Calculated properties

Ga4Al6P5Sb5 (P1), neutral Sb vacancy (site 3 of 5), 40-atom cell, from the pure elements; r²SCAN+D4 (remark: doubtful: it includes the strain energy of another functional's geometry); formation energy: 3.57 eV